DFT results

According to a mean-field microkinetic model on optB88-vdW//rev-vdW-DF2 (worse than guessing on published processes), thermal ALD of ruthenium films on the (0001) surface of ruthenium by successive exposures to (η5-C5H5)Ru(CO)2(C2H5), O2 and CH3OH (doses: 10 Pa for 2 s then 100 Pa for 10 s then 100 Pa for 10 s, with 5 s purges) (remark: this model missed its lab check; the model has no sink for the precursor's carbon, so any that stays limits growth; no growth of Ru, with solid RuO2 favoured; that may be false, as this functional puts deposition too far uphill) has a net growth per cycle of ruthenium at a deposition temperature of 100 °C of 0.00 atoms/nm² and a net growth per cycle of ruthenium at a deposition temperature of 200 °C of 0.00 atoms/nm².
According to a mean-field microkinetic model on optB88-vdW//rev-vdW-DF2 (worse than guessing on published processes), thermal ALD of RuSi on Ru/Si-terminated CsCl-type RuSi(110) from Ru(acac)2(CO)2, then SiH3Cl (doses: 10 Pa for 2 s then 100 Pa for 10 s, with 5 s purges, acac: acetylacetonate) (remark: this model missed its lab check; the model has no sink for the precursor's carbon, so any that stays limits growth; saturation is unsure, as dense layers rebuild the surface; no growth of RuSi, with solid SiC favoured; that may be false, as this functional puts deposition too far uphill) has a net growth per cycle of ruthenium at a deposition temperature of 300 °C of 0.00 atoms/nm², a net growth per cycle of silicon at a deposition temperature of 300 °C of 0.00 atoms/nm², a net growth per cycle of ruthenium at a deposition temperature of 400 °C of 0.00 atoms/nm² and a net growth per cycle of silicon at a deposition temperature of 400 °C of 0.00 atoms/nm².